First-principles data

formula & symmetry & case & theory & remark & result \\
\hline
Sc3RhCo2 & P4/mmm & - & DFT-PBEsol & - & cell length a 3.117 Å; lattice constant c 9.319 Å; D_calc 6.524 g/cc; average distance from each atom to its closest neighbor 2.683 Å; separation of the closest pair of atoms 2.669 Å \\
SrCaTi2F12 & R-3m & - & r2SCAN+D3(BJ)-ATM & - & static k value 31 \\
MnFe6Co intermetallic & No. 139 & V_Co× defect, 32-atom cell & PBEsol+DMFT & - & largest screened d-shell local moment in the paramagnetic phase 2.965 Bohr magnetons; largest instantaneous d-shell magnetic moment 3.303 Bohr magnetons \\
ZrSe2I2 & - & P_Se defect (site 1 of 2) in a sheet, 1 in 12 & DFT-PBEsol & doubtful & calculated largest energy gap near the Fermi level 0.543 eV \\